We ran HSE06 on tetragonal Cu₂InGaS₄ (copper indium gallium sulfide) in I4̄2m, no. 121 (at 1.5 gigapascals) and found that its average volume per atom is 19.8 A^3/atom. We ran HSE03 on orthorhombic MoPdSi (molybdenum palladium silicide) in Pnma, no. 62 and found that its average volume per atom is 14.1 A^3/atom. When rhombohedral MoNbV₂C₃ (molybdenum niobium vanadium carbide) in R3m, no. 160 is calculated with r²SCAN, the average volume per atom is 10.8 A^3/atom. We ran HSE06 on cubic Ti₆Ga₂O (titanium gallium oxide) in Fm3̄m, no. 225 and found that its average volume per atom is 14.6 A^3/atom. When monoclinic CdAg₂SiS₃Te in Cm, no. 8 (biaxially strained by +0.8% in the (001) plane) is calculated with PBEsol, the average volume per atom is 23.5 A^3/atom. We ran AM05 on tetragonal intermetallic TiNb₅Al₂ in P4̄m2, no. 115 and found that its average volume per atom is 17.0 A^3/atom. We ran SevenNet-l3i5 (machine-learned potential) on orthorhombic intermetallic W₅Mn in Cmmm, no. 65 and found that its average volume per atom is 15.4 A^3/atom. When orthorhombic intermetallic Co₅Pt₄Ni in Pmmm, no. 47 is calculated with LDA, the average volume per atom is 12.1 A^3/atom. We ran LAK on monoclinic TaNbP₂ (tantalum niobium phosphide) in Pc, no. 7 and found that its average volume per atom is 16.3 A^3/atom. We ran r²SCAN on trigonal ZnSrS₂O₈ in P3̄, no. 147 and found that its average volume per atom is 12.4 A^3/atom. When orthorhombic GeSnC in Fdd2, no. 43 is calculated with PET-OMat-S (machine-learned potential), the average volume per atom is 18.9 A^3/atom. When trigonal CaLaPd₂As₂ (calcium lanthanum palladium arsenide) in P3̄m1, no. 164 is calculated with PBEsol, the average volume per atom is 21.2 A^3/atom. When NbRu4Ge3 in Pmmm is calculated with PET-MAD-S 1.6 (machine-learned potential), the average volume per atom is 14.3 A^3/atom. We ran OFR2 on Mo2Mn in I4/mmm (remark: not the ground state) and found that its average volume per atom is 14.2 A^3/atom. We ran r2SCAN+D3(BJ) on monoclinic F (fluorine) in P2₁/c, no. 14 (remark: doubtful: it relaxed to a cell whose proportions differ from the given one's by over 8%) and found that its average volume per atom is 13.2 A^3/atom. When tetragonal intermetallic WIr₄Ag₃ in I4/mmm, no. 139 is calculated with TM, the average volume per atom is 15.2 A^3/atom.